Computed values

Within r2SCAN, La3PdAu2Hg2In (space group Amm2) is found to have a number of electrons in occupied 5p states per In atom of 2.2 and a mean energy of the filled indium 5p states measured from the Fermi level of -2.27 eV.
Within r²SCAN+rVV10, TlCeS2 (space group R-3m) is found to have a Ce magnetic moment of 0.99 μB.
Tb10B2Br15 (space group P-1) was studied in r²SCAN+rVV10, where its volume-normalised absorption cross-section of a small spherical particle in water over 400–700 nm equals 14 μm²/μm³ and its volume-normalised absorption cross-section of a small spherical particle in water over 700–1350 nm equals 8.5 μm²/μm³.
Sc5P4S (space group I4/m) was studied in r2SCAN, where its elastic modulus c16 equals 16.8 GPa.
Within r2SCAN, V6IrSn (space group Pm-3) is found to have a real part of the dielectric constant at a wavelength of 633 nm of -2.1 and an imaginary permittivity ε″ at 633 nm of 34.
Ti2Ga (space group P63/mmc) was studied in r2SCAN, where its magnetic moment per atom equals 0.2 Bohr magnetons per atom.
Within r2SCAN, AgCrTiS4 (space group Cm) is found to have a Néel temperature of 22 K, a magnetic transition temperature (MFA) of 53 K, a ΘCW of 27 K, a total magnon bandwidth W_mag of 20 meV, a maximum magnon velocity v_max of 1.9 km/s and a slowest spin-wave velocity vsw of 0.47 km/s.
CdGa4Sb4S (space group R3m) was studied in r²SCAN+rVV10, where its elastic modulus c11 equals 105 GPa, its elastic modulus c12 equals 34.5 GPa, its elastic modulus c13 equals 29.1 GPa, its elastic modulus c33 equals 112 GPa, its elastic modulus c44 equals 25.8 GPa and its elastic modulus c14 equals -8.8 GPa.